Simulation summary

| compound | symmetry | method | remark | result |
|---|---|---|---|---|
| fluorite-type AuGa2 | - | MS2 | - | ΔHf -0.25 eV/atom |
| cubic strontium titanium trioxide | Pm-3m | DFT (LDA) | the highest of several | ωLO(q → 0) 790 cm⁻¹ |